DFT results

Calculations on the reaction Al(Me-amd)(C2H5)* → Al(C2H5)* + Me-amd* on Al-terminated θ-CuAl2(001) (Me-amd: N,N'-dimethylacetamidinate) with rev-vdW-DF2 (remark: the saddle has no imaginary mode on a rigid slab; DFT didn't follow the whole path) yield a r(Al···N) of the scissile bond in the transition structure of 3.52 Å and a ZPE difference between transition state and initial state of -0.05 eV.
With rev-vdW-DF2, we obtain for Al(N(CH₃)₂)(Me-amd)_ad → Al(Me-amd)_ad + N(CH₃)₂_ad on a RhAl(110) slab with a mixed Al/Rh top layer (Me-amd: N,N'-dimethylacetamidinate) a r(Al···N) of the scissile bond in the transition structure of 2.66 Å, an absolute value of the transition-state imaginary frequency, frozen slab of 151 1/cm, a Bader charge on the adsorbate in the transition state (net) of 0.44 e and a ZPE difference between transition state and initial state of -0.05 eV.
With rev-vdW-DF2, we obtain for the elementary step *Al(N(CH₃)₂) → *Al + *N(CH₃)₂ on the Al termination of Al₃Ti(110) a r(Al···N) of the scissile bond in the transition structure of 3.10 Å, an absolute value of the transition-state imaginary frequency, frozen slab of 61 1/cm, a Bader charge on the adsorbate in the transition state (net) of -0.63 e and a ZPE difference between transition state and initial state of -0.05 eV.
Calculations on N(CH₃)₃ transfer from adsorbed AlH₂(N(CH₃)₃) to the Al-terminated RuAl(100) surface (leaving adsorbed AlH₂) with rev-vdW-DF2 (remark: the barrier may be too low, as DFT didn't follow the whole path) yield a r(Al···N) of the scissile bond in the transition structure of 3.21 Å, an absolute value of the transition-state imaginary frequency, frozen slab of 22 1/cm, a Bader charge on the adsorbate in the transition state (net) of 0.20 e and a ZPE difference between transition state and initial state of -0.05 eV.
With rev-vdW-DF2, we obtain for the reaction Al(N(CH₃)₂)* → Al* + N(CH₃)₂* on Al/Ni-terminated NiAl(110) (remark: the saddle has no imaginary mode on a rigid slab) a r(Al···N) of the scissile bond in the transition structure of 4.00 Å, a Bader charge on the adsorbate in the transition state (net) of -0.01 e and a ZPE difference between transition state and initial state of -0.04 eV.
Calculations on the reaction Al(N(CH3)2)(C2H5)2* → Al(C2H5)2* + N(CH3)2* on Al/Sc-terminated Al3Sc(111) with rev-vdW-DF2 yield a r(Al···N) of the scissile bond in the transition structure of 2.84 Å, an absolute value of the transition-state imaginary frequency, frozen slab of 120 1/cm, a Bader charge on the adsorbate in the transition state (net) of -1.01 e and a ZPE difference between transition state and initial state of -0.06 eV.
Calculations on AlH₃(N(CH₃)₃)* → AlH₃* + N(CH₃)₃* on the Ru(0001) surface with rev-vdW-DF2 (remark: it probably has a faster way to split) yield a r(Al···N) of the scissile bond in the transition structure of 3.50 Å, an absolute value of the transition-state imaginary frequency, frozen slab of 58 1/cm, a Bader charge on the adsorbate in the transition state (net) of 0.53 e and a ZPE difference between transition state and initial state of -0.10 eV.